First-principles data

NaH2P3O9 (P-1) | LAK | calculated energy gap 6.48 eV
2H-NbLiS2 | TPSS | calculated energy gap 0.71 eV
BiSrTe2F, 2D sheet | DFT (LDA) | calculated energy gap 0.81 eV
ZnMgS2 (P-4m2) | GW (G0W0 from PBE) | calculated energy gap 3.84 eV
NbTaLi2O6 (R-3), -1.5% biaxial strain in the (0001) plane | HSE06@PBE | calculated energy gap 4.85 eV
InY2AlN4 (P-4m2) | GW (G0W0 from PBE) | calculated energy gap 0.75 eV
In4TeS3, 2D sheet, +3% biaxial strain in its plane | HSEsol | calculated energy gap 2.35 eV
Hg2SSe (P6_3mc) | DFT (r2SCAN) | calculated energy gap 0.00 eV